First-principles data

ordered ZnSe₀.₂₅S₀.₇₅ (space group P-43m), Bi_{Se} defect, ordered phase of the alloy
functional: HSE06 hybrid DFT
remark: this charge state isn't settled
nearest-neighbour distance d_NN of Bi (neighbour: Zn), charge -1: 2.52 Å
bismuth displacement from the lattice site in the -1 charge state: 0.01 Å